DFT results

As3PTa4 (space group C2), point defect Ge_P, 25% Ge
functional: r²SCAN
unit cell dimension a: 4.844 Å
lattice parameter b: 11.64 Å
c: 4.841 Å
average bond length at the dopant site (6 nearest neighbors): 2.631 Å
ΔV_atom/V_atom: 0.683 %